Simulation summary

amorphous SiO2 surface with an OH density of 4.1 nm⁻², Mo(CO)6 adsorbed on a full inhibitor layer of butanoic acid (bound by nPrCOOH + OH* → C4H7O2* + H2O; 3.4 per nm²), less one molecule per cell,, A = 1.45 nm², P = 10 Pa
functional: transition-state theory on rev-vdW-DF2//r2SCAN+rVV10
remark: not checked against measurements; one patch of a glass that a learned potential made; the slab has a lower form; with estimated vibrations
base-10 logarithm of the equilibrium fractional coverage of the intact adsorbate at 250 °C, without reactions: -7.4

β-Si3N4(0001) surface terminated with 6.0 OH nm⁻² and 6.0 NH nm⁻², HfCl4 adsorbed on a full inhibitor layer of bis(dimethylamino)dimethylsilane (bound by SiMe2(NMe2)2 + H* → SiC4H12N* + C2H7N; 2.0 per nm²), less one molecule per cell,, A = 1.50 nm², P = 10 Pa
functional: transition-state theory on ωB97M-V//r2SCAN+rVV10
remark: not checked against measurements; the slab has a lower form; with estimated vibrations
base-10 logarithm of the equilibrium fractional coverage of the intact adsorbate at 250 °C, without reactions: 0.0